First-principles data

ZnO (P63mc) with Sc on 2.78% of the Zn sites (1.2×10²¹ cm⁻³), periodic array of neutral dopants, at the undoped r2SCAN lattice, no spin-orbit coupling; TASK on r2SCAN geometries (remark: not checked against measurements); EF − EC (rigid-band approximation, undoped host at the same electron concentration): 1.139 eV; Fermi-level density of states N(EF) for the same number of electrons in rigid host bands: 2e+21 per eV per cm³
In2O3 (Ia-3) with Ge on 6.25% of the In sites (1.9×10²¹ cm⁻³), periodic array of neutral dopants, site beside 6 O, at the undoped r2SCAN lattice, site symmetry -3, no spin-orbit coupling; r²SCAN (remark: not checked against measurements; another form is close in energy, and other methods may prefer it); Fermi level position above the CBM (pristine host, same electron density, compensating jellium): 1.702 eV